Computed values

crystal & symmetry & method & remark & energy relative to the composition-weighted average of TlAlPAs and TlAlPSb in their P3m1 forms [meV atom⁻¹] \\
\hline
Tl$_{4}$Al$_{4}$P$_{4}$Sb$_{3}$As & P3m1 & DFT (PBE) & doubtful: the cell and its end members may not have kept one structure & 5.709 \\